Calculated properties

formula, symmetry, system, functional, remark, bulk modulus [GPa]
La₂PtAu, #26, -, PET-OMat-S (machine-learned potential), -, 75
TaW2C2, R-3m, -, MACE-MPA-0 (machine-learned potential), -, 341
Ta₇Ru, #139, -, GGA-PBEsol, -, 224
Nb₆NiAu, #200, -, HSE, -, 195
CdH₂F₄, #70, -, HSE, -, 82
AuPd₄, #139, -, r²SCAN, -, 178
In₄GaSb₄As, #119, -, r²SCAN, -, 48
TlKS, Pnma, -, PET-OMat-S+D3(BJ) (machine-learned potential), -, 14
CoIn₂, #225, -, r²SCAN, "doubtful: a missing or small moment may come from starting with too little spin, or none", 97
Sc₂Y₂GaN₅, #166, using the Sc₂In₂GaN₅ cell parameters, GGA-PBEsol, -, 244
Co3PtCu2, Amm2, -, MACE-MPA-0 (machine-learned potential), -, 178
TiNiAl, #194, using the TiPdAl cell parameters, GGA-PBEsol, -, 93